Simulation summary

When gaseous SiMe2(OMe) (name: methoxodimethylsilicon) is calculated with binary-encounter-Bethe (BEB) theory on Hartree-Fock orbitals with an ωB97M-V threshold (remark: not checked against measurements), the total ionization cross section at an incident electron energy of 8 eV is 0.174 Å², the total ionization cross section at an incident electron energy of 10 eV is 0.544 Å², the total ionization cross section at an incident electron energy of 12 eV is 0.885 Å², the total ionization cross section at an incident electron energy of 15 eV is 1.84 Å², the total ionization cross section at an incident electron energy of 20 eV is 4.69 Å² and the total ionization cross section at an incident electron energy of 30 eV is 8.98 Å².
When gaseous W(NH2) (name: amidotungsten) is calculated with binary-encounter-Bethe (BEB) theory on Hartree-Fock orbitals with an ωB97M-V threshold (remark: not checked against measurements; Hartree-Fock's electronic state may differ from DFT's; a ground state's spin is unsure), the total ionization cross section at an incident electron energy of 8 eV is 0.307 Å², the total ionization cross section at an incident electron energy of 10 eV is 1.01 Å², the total ionization cross section at an incident electron energy of 12 eV is 2.00 Å², the total ionization cross section at an incident electron energy of 15 eV is 3.41 Å², the total ionization cross section at an incident electron energy of 20 eV is 5.22 Å² and the total ionization cross section at an incident electron energy of 30 eV is 7.29 Å².
When gaseous SiH2(thf) (name: dihydrido(tetrahydrofuran)silicon) is calculated with binary-encounter-Bethe (BEB) theory on Hartree-Fock orbitals with an ωB97M-V threshold (remark: not checked against measurements), the total ionization cross section at an incident electron energy of 8 eV is 0.273 Å², the total ionization cross section at an incident electron energy of 10 eV is 1.18 Å², the total ionization cross section at an incident electron energy of 12 eV is 2.06 Å², the total ionization cross section at an incident electron energy of 15 eV is 3.56 Å², the total ionization cross section at an incident electron energy of 20 eV is 6.64 Å² and the total ionization cross section at an incident electron energy of 30 eV is 11.3 Å².
We ran binary-encounter-Bethe (BEB) theory on Hartree-Fock orbitals with an ωB97M-V threshold on gaseous Ru(CO)4(NH3) (name: amminetetracarbonylruthenium) (remark: not checked against measurements; Hartree-Fock's electronic state may differ from DFT's) and found that its total ionization cross section at an incident electron energy of 8 eV is 0.110 Å², its total ionization cross section at an incident electron energy of 10 eV is 0.844 Å², its total ionization cross section at an incident electron energy of 12 eV is 1.62 Å², its total ionization cross section at an incident electron energy of 15 eV is 2.84 Å², its total ionization cross section at an incident electron energy of 20 eV is 5.50 Å² and its total ionization cross section at an incident electron energy of 30 eV is 11.2 Å².
When gaseous TiF (name: titanium monofluoride) is calculated with binary-encounter-Bethe (BEB) theory on Hartree-Fock orbitals with an ωB97M-V threshold (remark: not checked against measurements; Hartree-Fock's electronic state may differ from DFT's), the total ionization cross section at an incident electron energy of 8 eV is 0.343 Å², the total ionization cross section at an incident electron energy of 10 eV is 0.907 Å², the total ionization cross section at an incident electron energy of 12 eV is 1.41 Å², the total ionization cross section at an incident electron energy of 15 eV is 2.01 Å², the total ionization cross section at an incident electron energy of 20 eV is 2.97 Å² and the total ionization cross section at an incident electron energy of 30 eV is 4.10 Å².
When gaseous Si(NC4H8) (name: (pyrrolidino)silicon) is calculated with binary-encounter-Bethe (BEB) theory on Hartree-Fock orbitals with an ωB97M-V threshold (remark: not checked against measurements), the total ionization cross section at an incident electron energy of 8 eV is 0.627 Å², the total ionization cross section at an incident electron energy of 10 eV is 1.22 Å², the total ionization cross section at an incident electron energy of 12 eV is 2.09 Å², the total ionization cross section at an incident electron energy of 15 eV is 3.73 Å², the total ionization cross section at an incident electron energy of 20 eV is 6.96 Å² and the total ionization cross section at an incident electron energy of 30 eV is 11.6 Å².
When gaseous SnMe2(NMe2) (name: (dimethylamido)dimethyltin) is calculated with binary-encounter-Bethe (BEB) theory on Hartree-Fock orbitals with an ωB97M-V threshold (remark: not checked against measurements), the total ionization cross section at an incident electron energy of 8 eV is 0.232 Å², the total ionization cross section at an incident electron energy of 10 eV is 0.723 Å², the total ionization cross section at an incident electron energy of 12 eV is 1.56 Å², the total ionization cross section at an incident electron energy of 15 eV is 3.14 Å², the total ionization cross section at an incident electron energy of 20 eV is 7.20 Å² and the total ionization cross section at an incident electron energy of 30 eV is 12.9 Å².
We ran binary-encounter-Bethe (BEB) theory on Hartree-Fock orbitals with an ωB97M-V threshold on gaseous Sb4 (name: tetraantimony) (remark: not checked against measurements) and found that its total ionization cross section at an incident electron energy of 8 eV is 0.0147 Å², its total ionization cross section at an incident electron energy of 10 eV is 2.64 Å², its total ionization cross section at an incident electron energy of 12 eV is 6.24 Å², its total ionization cross section at an incident electron energy of 15 eV is 10.5 Å², its total ionization cross section at an incident electron energy of 20 eV is 15.4 Å² and its total ionization cross section at an incident electron energy of 30 eV is 20.1 Å².
We ran binary-encounter-Bethe (BEB) theory on Hartree-Fock orbitals with an ωB97M-V threshold on gaseous Ir(allyl) (name: (allyl)iridium) (remark: not checked against measurements; Hartree-Fock's electronic state may differ from DFT's) and found that its total ionization cross section at an incident electron energy of 8 eV is 0.255 Å², its total ionization cross section at an incident electron energy of 10 eV is 1.05 Å², its total ionization cross section at an incident electron energy of 12 eV is 2.42 Å², its total ionization cross section at an incident electron energy of 15 eV is 4.54 Å², its total ionization cross section at an incident electron energy of 20 eV is 7.85 Å² and its total ionization cross section at an incident electron energy of 30 eV is 12.2 Å².
We ran binary-encounter-Bethe (BEB) theory on Hartree-Fock orbitals with an ωB97M-V threshold on gaseous P(NMe2)2 (name: bis(dimethylamido)phosphorus) (remark: not checked against measurements) and found that its total ionization cross section at an incident electron energy of 8 eV is 0.453 Å², its total ionization cross section at an incident electron energy of 10 eV is 0.983 Å², its total ionization cross section at an incident electron energy of 12 eV is 1.74 Å², its total ionization cross section at an incident electron energy of 15 eV is 3.30 Å², its total ionization cross section at an incident electron energy of 20 eV is 7.13 Å² and its total ionization cross section at an incident electron energy of 30 eV is 13.0 Å².
When gaseous TiO (name: titanium monoxide) is calculated with binary-encounter-Bethe (BEB) theory on Hartree-Fock orbitals with an ωB97M-V threshold (remark: not checked against measurements; Hartree-Fock's electronic state may differ from DFT's), the total ionization cross section at an incident electron energy of 8 eV is 0.347 Å², the total ionization cross section at an incident electron energy of 10 eV is 0.892 Å², the total ionization cross section at an incident electron energy of 12 eV is 1.33 Å², the total ionization cross section at an incident electron energy of 15 eV is 2.27 Å², the total ionization cross section at an incident electron energy of 20 eV is 3.50 Å² and the total ionization cross section at an incident electron energy of 30 eV is 4.80 Å².
When gaseous Mo(CO) (name: carbonylmolybdenum) is calculated with binary-encounter-Bethe (BEB) theory on Hartree-Fock orbitals with an ωB97M-V threshold (remark: not checked against measurements; Hartree-Fock's electronic state may differ from DFT's), the total ionization cross section at an incident electron energy of 8 eV is 0.227 Å², the total ionization cross section at an incident electron energy of 10 eV is 0.801 Å², the total ionization cross section at an incident electron energy of 12 eV is 1.58 Å², the total ionization cross section at an incident electron energy of 15 eV is 2.70 Å², the total ionization cross section at an incident electron energy of 20 eV is 4.50 Å² and the total ionization cross section at an incident electron energy of 30 eV is 6.82 Å².
We ran binary-encounter-Bethe (BEB) theory on Hartree-Fock orbitals with an ωB97M-V threshold on gaseous MoCp2Br2 (name: dibromobis(cyclopentadienyl)molybdenum) (remark: not checked against measurements; Hartree-Fock's electronic state may differ from DFT's) and found that its total ionization cross section at an incident electron energy of 8 eV is 0.313 Å², its total ionization cross section at an incident electron energy of 10 eV is 1.59 Å², its total ionization cross section at an incident electron energy of 12 eV is 4.07 Å², its total ionization cross section at an incident electron energy of 15 eV is 8.57 Å², its total ionization cross section at an incident electron energy of 20 eV is 15.7 Å² and its total ionization cross section at an incident electron energy of 30 eV is 25.7 Å².
We ran binary-encounter-Bethe (BEB) theory on Hartree-Fock orbitals with an ωB97M-V threshold on gaseous Sn(SiH3)3 (name: tris(silyl)tin) (remark: not checked against measurements) and found that its total ionization cross section at an incident electron energy of 8 eV is 0.146 Å², its total ionization cross section at an incident electron energy of 10 eV is 0.670 Å², its total ionization cross section at an incident electron energy of 12 eV is 1.93 Å², its total ionization cross section at an incident electron energy of 15 eV is 4.46 Å², its total ionization cross section at an incident electron energy of 20 eV is 9.04 Å² and its total ionization cross section at an incident electron energy of 30 eV is 14.8 Å².
We ran binary-encounter-Bethe (BEB) theory on Hartree-Fock orbitals with an ωB97M-V threshold on gaseous Zr(NMe2)(OH) (name: (dimethylamido)(hydroxo)zirconium) (remark: not checked against measurements; Hartree-Fock's electronic state may differ from DFT's; a ground state's spin is unsure; spin-contaminated) and found that its total ionization cross section at an incident electron energy of 8 eV is 0.851 Å², its total ionization cross section at an incident electron energy of 10 eV is 1.80 Å², its total ionization cross section at an incident electron energy of 12 eV is 2.76 Å², its total ionization cross section at an incident electron energy of 15 eV is 4.21 Å², its total ionization cross section at an incident electron energy of 20 eV is 7.05 Å² and its total ionization cross section at an incident electron energy of 30 eV is 11.0 Å².
We ran binary-encounter-Bethe (BEB) theory on Hartree-Fock orbitals with an ωB97M-V threshold on gaseous IrCp(CO)(SMe2) (name: carbonyl(cyclopentadienyl)(dimethyl sulfide)iridium) (remark: not checked against measurements; Hartree-Fock's electronic state may differ from DFT's) and found that its total ionization cross section at an incident electron energy of 8 eV is 0.450 Å², its total ionization cross section at an incident electron energy of 10 eV is 1.31 Å², its total ionization cross section at an incident electron energy of 12 eV is 2.90 Å², its total ionization cross section at an incident electron energy of 15 eV is 5.56 Å², its total ionization cross section at an incident electron energy of 20 eV is 11.3 Å² and its total ionization cross section at an incident electron energy of 30 eV is 20.0 Å².
We ran binary-encounter-Bethe (BEB) theory on Hartree-Fock orbitals with an ωB97M-V threshold on gaseous ZrCl(NMe2)2 (name: chlorobis(dimethylamido)zirconium) (remark: not checked against measurements; Hartree-Fock's electronic state may differ from DFT's) and found that its total ionization cross section at an incident electron energy of 8 eV is 0.483 Å², its total ionization cross section at an incident electron energy of 10 eV is 1.00 Å², its total ionization cross section at an incident electron energy of 12 eV is 1.90 Å², its total ionization cross section at an incident electron energy of 15 eV is 4.16 Å², its total ionization cross section at an incident electron energy of 20 eV is 9.02 Å² and its total ionization cross section at an incident electron energy of 30 eV is 16.0 Å².
When gaseous Zn(iPr) (name: isopropylzinc) is calculated with binary-encounter-Bethe (BEB) theory on Hartree-Fock orbitals with an ωB97M-V threshold (remark: not checked against measurements), the total ionization cross section at an incident electron energy of 8 eV is 0.255 Å², the total ionization cross section at an incident electron energy of 10 eV is 0.819 Å², the total ionization cross section at an incident electron energy of 12 eV is 1.46 Å², the total ionization cross section at an incident electron energy of 15 eV is 2.61 Å², the total ionization cross section at an incident electron energy of 20 eV is 5.03 Å² and the total ionization cross section at an incident electron energy of 30 eV is 8.43 Å².
We ran binary-encounter-Bethe (BEB) theory on Hartree-Fock orbitals with an ωB97M-V threshold on gaseous Ta(NH2)3 (name: triamidotantalum) (remark: not checked against measurements; Hartree-Fock's electronic state may differ from DFT's) and found that its total ionization cross section at an incident electron energy of 8 eV is 1.10 Å², its total ionization cross section at an incident electron energy of 10 eV is 1.99 Å², its total ionization cross section at an incident electron energy of 12 eV is 2.95 Å², its total ionization cross section at an incident electron energy of 15 eV is 4.58 Å², its total ionization cross section at an incident electron energy of 20 eV is 7.26 Å² and its total ionization cross section at an incident electron energy of 30 eV is 10.8 Å².
When gaseous GaMePh (name: methyl(phenyl)gallium) is calculated with binary-encounter-Bethe (BEB) theory on Hartree-Fock orbitals with an ωB97M-V threshold (remark: not checked against measurements), the total ionization cross section at an incident electron energy of 8 eV is 0.195 Å², the total ionization cross section at an incident electron energy of 10 eV is 0.713 Å², the total ionization cross section at an incident electron energy of 12 eV is 1.83 Å², the total ionization cross section at an incident electron energy of 15 eV is 3.70 Å², the total ionization cross section at an incident electron energy of 20 eV is 7.63 Å² and the total ionization cross section at an incident electron energy of 30 eV is 13.2 Å².
When gaseous MgS (name: magnesium monosulfide) is calculated with binary-encounter-Bethe (BEB) theory on Hartree-Fock orbitals with an ωB97M-V threshold (remark: not checked against measurements), the total ionization cross section at an incident electron energy of 8 eV is 0.231 Å², the total ionization cross section at an incident electron energy of 10 eV is 1.98 Å², the total ionization cross section at an incident electron energy of 12 eV is 3.81 Å², the total ionization cross section at an incident electron energy of 15 eV is 5.90 Å², the total ionization cross section at an incident electron energy of 20 eV is 8.02 Å² and the total ionization cross section at an incident electron energy of 30 eV is 9.86 Å².
When gaseous Co(CO)(NO)(PH3) (name: carbonyl(nitrosyl)(phosphine)cobalt) is calculated with binary-encounter-Bethe (BEB) theory on Hartree-Fock orbitals with an ωB97M-V threshold (remark: not checked against measurements; its ionization threshold is unsure; Hartree-Fock's electronic state may differ from DFT's; spin-contaminated), the total ionization cross section at an incident electron energy of 8 eV is 0.0910 Å², the total ionization cross section at an incident electron energy of 10 eV is 0.334 Å², the total ionization cross section at an incident electron energy of 12 eV is 0.696 Å², the total ionization cross section at an incident electron energy of 15 eV is 1.37 Å², the total ionization cross section at an incident electron energy of 20 eV is 3.27 Å² and the total ionization cross section at an incident electron energy of 30 eV is 6.86 Å².
We ran binary-encounter-Bethe (BEB) theory on Hartree-Fock orbitals with an ωB97M-V threshold on gaseous Si(NH2)(NMe2)3 (name: aminotris(dimethylamino)silane) (remark: not checked against measurements) and found that its total ionization cross section at an incident electron energy of 8 eV is 0.0164 Å², its total ionization cross section at an incident electron energy of 10 eV is 0.525 Å², its total ionization cross section at an incident electron energy of 12 eV is 1.51 Å², its total ionization cross section at an incident electron energy of 15 eV is 3.61 Å², its total ionization cross section at an incident electron energy of 20 eV is 9.39 Å² and its total ionization cross section at an incident electron energy of 30 eV is 18.5 Å².
We ran binary-encounter-Bethe (BEB) theory on Hartree-Fock orbitals with an ωB97M-V threshold on gaseous Mo(O)EtCl (name: chloro(ethyl)oxomolybdenum) (remark: not checked against measurements; Hartree-Fock's electronic state may differ from DFT's; a ground state's spin is unsure) and found that its total ionization cross section at an incident electron energy of 8 eV is 0.0419 Å², its total ionization cross section at an incident electron energy of 10 eV is 0.420 Å², its total ionization cross section at an incident electron energy of 12 eV is 0.880 Å², its total ionization cross section at an incident electron energy of 15 eV is 2.18 Å², its total ionization cross section at an incident electron energy of 20 eV is 5.25 Å² and its total ionization cross section at an incident electron energy of 30 eV is 9.68 Å².